r²SCAN run on Sr6InGa (space group I4/mmm) finished: average Bader volume per Sr atom = 39.4 Å³, average Bader volume per In atom = 58.4 Å³, average Bader volume per Ga atom = 53.1 Å³
r²SCAN run on Sr2PtO4 (space group I4_1/acd) finished: average Bader volume per Sr atom = 16.5 Å³, average Bader volume per Pt atom = 12.2 Å³, average Bader volume per O atom = 13.2 Å³
r2SCAN+U+rVV10 run on CsHg2MnI8 (space group P-1) finished: average Bader volume per Cs atom = 41.6 Å³, average Bader volume per Hg atom = 27.2 Å³, average Bader volume per Mn atom = 12.9 Å³, average Bader volume per I atom = 46.2 Å³
r2SCAN+rVV10 run on InTi3Te6 (space group P21/m) finished: average Bader volume per In atom = 26.0 Å³, average Bader volume per Ti atom = 11.3 Å³, average Bader volume per Te atom = 35.3 Å³
r2SCAN+rVV10 run on La(NO3)3 (space group P2_1/c) finished: average Bader volume per La atom = 17.7 Å³, average Bader volume per N atom = 5.8 Å³, average Bader volume per O atom = 15.3 Å³
r²SCAN run on ZnPaF6 (space group Fm-3m) finished: average Bader volume per Zn atom = 8.5 Å³, average Bader volume per Pa atom = 18.4 Å³, average Bader volume per F atom = 16.9 Å³
r2SCAN+rVV10 run on Rb3Sc2TiTe6 (space group C2/m) finished: average Bader volume per Rb atom = 29.0 Å³, average Bader volume per Sc atom = 12.0 Å³, average Bader volume per Ti atom = 12.5 Å³, average Bader volume per Te atom = 45.4 Å³
r²SCAN run on Yb2Fe3Si5 (space group P4/mnc) finished: average Bader volume per Yb atom = 14.1 Å³, average Bader volume per Fe atom = 12.7 Å³, average Bader volume per Si atom = 15.6 Å³
r²SCAN run on Nb3Ir4Zn (space group P4/mmm) finished: average Bader volume per Nb atom = 12.5 Å³, average Bader volume per Ir atom = 18.8 Å³, average Bader volume per Zn atom = 10.0 Å³
r²SCAN run on KPrTiO4 (space group P4/nmm) finished: average Bader volume per K atom = 18.4 Å³, average Bader volume per Pr atom = 16.7 Å³, average Bader volume per Ti atom = 7.0 Å³, average Bader volume per O atom = 14.0 Å³
r2SCAN+rVV10 run on SeS (space group C2) finished: average Bader volume per Se atom = 28.6 Å³, average Bader volume per S atom = 25.7 Å³
r²SCAN run on SrLaON (space group R3m) finished: average Bader volume per Sr atom = 17.6 Å³, average Bader volume per La atom = 19.9 Å³, average Bader volume per O atom = 16.7 Å³, average Bader volume per N atom = 18.4 Å³
r2SCAN+U run on InPu2Br6 (space group P-31m) finished: average Bader volume per In atom = 33.8 Å³, average Bader volume per Pu atom = 23.3 Å³, average Bader volume per Br atom = 43.3 Å³
r²SCAN run on ScFe2B2C (space group I4/mmm) finished: average Bader volume per Sc atom = 9.9 Å³, average Bader volume per Fe atom = 11.4 Å³, average Bader volume per B atom = 7.5 Å³, average Bader volume per C atom = 14.5 Å³
r²SCAN run on NbPtSi (space group Pnma) finished: average Bader volume per Nb atom = 13.9 Å³, average Bader volume per Pt atom = 20.0 Å³, average Bader volume per Si atom = 11.7 Å³
r2SCAN+rVV10 run on SrCa2BiN (space group P4/mmm) finished: average Bader volume per Sr atom = 19.0 Å³, average Bader volume per Ca atom = 14.9 Å³, average Bader volume per Bi atom = 54.4 Å³, average Bader volume per N atom = 20.8 Å³